{"compound": "Hf1 S4 V1", "space_group": "#187", "method": "rVV10", "K_0 [GPa]": 44}
{"compound": "Pd1 Ta1", "space_group": "#129", "system": "biaxial ε_∥ = +1.5%, (001) plane", "method": "PET-OMat-S (machine-learned potential)", "V/N [A^3/atom]": 16.9}
{"compound": "Al1 Ga1 In2 Se4", "space_group": "#121", "method": "BEEF-vdW", "remark": "without LO-TO splitting", "highest-frequency Γ mode without LO–TO splitting [cm^-1]": 352}
{"compound": "Bi2 K1 Nb1 O6", "space_group": "#12", "method": "PBEsol", "polycrystalline transverse sound velocity [km s⁻¹]": 2.078, "Θ_D (elastic) [K]": 276.9}
{"compound": "Hg2 Mg1 S4 Zn1", "space_group": "#160", "method": "PBEsol", "Θ_D (elastic) [K]": 214.5}
{"compound": "MgIn2SnAs4", "space_group": "I-42m", "system": "+1% biaxial strain in the (001) plane", "method": "GW (G₀W₀@HSE06)", "calculated smallest direct gap [eV]": 0.930}
{"compound": "Mg1 Rh2 Ta1", "space_group": "#225", "method": "rev-vdW-DF2", "V/N [A^3/atom]": 15.5}
{"compound": "Al5 Ni4 Pt1", "space_group": "#123", "method": "PET-OMat-S (machine-learned potential)", "elastic tensor component C44 [GPa]": 105.7, "Poisson's ratio (Hill)": 0.332}
{"compound": "Nb8 Ni3 Ru1", "space_group": "#12", "system": "biaxially strained by -3% in the (001) plane, cell otherwise fixed", "method": "r2SCAN", "lowest optical phonon frequency at Γ (imaginary shown as negative) [cm^-1]": 94.51}
{"compound": "Sc4InAl", "space_group": "P-6m2", "method": "LDA", "remark": "without LO-TO splitting", "highest-frequency Γ mode without LO–TO splitting [cm^-1]": 292}
{"compound": "Li2 Se2 Sn1 Te2 Zn1", "space_group": "#5", "method": "PBEsol", "remark": "without LO-TO splitting", "highest-frequency Γ mode without LO–TO splitting [cm^-1]": 367}
{"compound": "Nb2 Pt3", "space_group": "#71", "method": "LDA", "electronic density of states near the Fermi level (within about 0.2 eV) [states/eV per atom]": 0.572}
{"compound": "C2 Cu1 Na1", "space_group": "#123", "method": "rev-vdW-DF2", "V/N [A^3/atom]": 17.1}
{"compound": "Bi1 Se3 Sr1", "space_group": "#12", "method": "PET-OMat-S (machine-learned potential)", "ΔH_f [eV/atom]": -0.92}
{"compound": "NbOsAs", "space_group": "F-43m", "method": "GAM", "Voigt–Reuss–Hill shear modulus [GPa]": 69.99, "polycrystalline Young's modulus (Hill) [GPa]": 186.1, "elastic tensor component C11 [GPa]": 251.5, "elastic tensor component C12 [GPa]": 147.1, "elastic tensor component C44 [GPa]": 85.17}
{"compound": "Ba3 Cd1 O8 Sn2", "space_group": "#6", "method": "r²SCAN+D3(BJ)", "m_e* [mₑ]": 0.36}
{"compound": "Au1 Ca2 Pd1", "space_group": "#225", "system": "biaxially strained by +1% in the (110) plane, cell otherwise fixed", "method": "PET-OMat-S (machine-learned potential)", "remark": "without LO-TO splitting", "highest-frequency Γ mode without LO–TO splitting [cm^-1]": 198}
{"compound": "AlIn3N4", "space_group": "P-43m", "method": "HISS", "remark": "without LO-TO splitting", "highest-frequency Γ mode without LO–TO splitting [cm^-1]": 678}
{"compound": "Zr2Co2Au", "space_group": "Immm", "method": "r²SCAN+SOC", "max. atomic spin moment m_s [μ_B]": 0.929, "largest single-atom μ_orb (magnitude) [μ_B]": 0.045}
{"compound": "Cu1 Mg1 Pt1 Zn3", "space_group": "#38", "method": "PBEsol", "electronic density of states near the Fermi level (within about 0.4 eV) [states/eV per atom]": 0.352, "maximum phonon frequency at Γ (simulation cell) [cm^-1]": 308.0, "alloy formation enthalpy from the P6/mmm parent compounds MgPt2Zn3 and MgCu2Zn3 [meV atom⁻¹]": -24.34}
{"compound": "Cu3 Li1 Te4 Ti1", "space_group": "#215", "method": "r2SCAN", "hole effective mass (harmonic mean over directions) [mₑ]": 0.455}
{"compound": "Al1 Ga3 In1 P5", "space_group": "#8", "method": "r2SCAN", "V/N [A^3/atom]": 21.3}
{"compound": "D022 TaAl3", "space_group": "#139", "system": "[100]–[001] shear strain: +1.5%", "method": "EAM (force field)", "lowest optical phonon frequency at Γ (imaginary shown as negative) [cm^-1]": 111.4}
{"compound": "FrCs4HBr4", "space_group": "I4/m", "system": "-1.5% uniaxial strain along [100]", "method": "r2SCAN", "strain energy [meV atom⁻¹]": 0.538, "uniaxial stress (tension positive) [GPa]": -0.245}